orthorhombic Hf2IrPd intermetallic (Cmcm, #63) was studied in PBEsol (remark: without LO-TO splitting), where its maximum zone-center phonon frequency (no LO-TO splitting) equals 181 cm⁻¹.